First-principles data

Q: What does r2SCAN+rVV10 give for Rb2NaTl3Br6 (space group C2/m)?
A: The average QTAIM atomic volume of Rb is 28.4 Å³, the average QTAIM atomic volume of Na is 10.4 Å³, the average QTAIM atomic volume of Tl is 33.8 Å³ and the average QTAIM atomic volume of Br is 42.8 Å³.

Task: estimate the DFT-r2SCAN result for CaZr4S8 (space group R-3m).
Answer: average QTAIM atomic volume of Ca 13.5 Å³, average QTAIM atomic volume of Zr 12.7 Å³ and average QTAIM atomic volume of S 30.1 Å³